First-principles data

r2SCAN+rVV10 gives Nb₄Se₃S₅ in No. 8 a density of states within about 0.4 eV of the Fermi level of 0.520 states/eV per atom and an energy of mixing from NbSe2 and NbS2 in the P-3m1 structure of 0.011 meV/atom.